Calculated properties

formula & space group & theory & calculated bandgap energy [eV] \\
\hline
trigonal NaAg$_2$LaP$_2$ & P$\bar{3}$m1, #164 & BLYP & 0.1 \\
Nb3TiN3 & Immm & HSE06 & 0.0 \\